First-principles data

Compound, Space group, System, Method, Remark, Result
wurtzite ZnO, -, "H_i–Sn_Zn center, total magnetic moment 1 μB for q = +2 and 0 μB for q = +1", HSE, one charge is never the lowest (negative U); the pair isn't bound at some charges, generalised configuration coordinate offset ΔQ between the +2 and +1 charge states 2.77 amu^½ Å; largest atomic displacement between the +2 and +1 charge states 0.32 angstrom
alpha-Al2O3, -, "Zn_Al, total magnetic moment 1 μB for q = 0 and 0 μB for q = -1", r²SCAN, -, generalised configuration coordinate offset ΔQ between the 0 and -1 charge states 1.12 amu^½ Å; largest atomic displacement between the 0 and -1 charge states 0.10 angstrom
InGaZnO4, "P2/m, monoclinic", "H_i–V_In center, cation-ordered structure, In site coordinated by 6 O, average distance 2.19 Å, total magnetic moment 2 μB for q = +2 and 1 μB for q = +1", HSE, the same atoms are lower as another defect, generalised configuration coordinate offset ΔQ between the +2 and +1 charge states 8.93 amu^½ Å; largest atomic displacement between the +2 and +1 charge states 1.46 angstrom
zinc-blende GaAs, "F-43m, cubic", "Zr_Ga, total magnetic moment 0 μB for q = +1 and 1 μB for q = 0", r²SCAN, -, generalised configuration coordinate offset ΔQ between the +1 and 0 charge states 1.25 amu^½ Å; largest atomic displacement between the +1 and 0 charge states 0.03 angstrom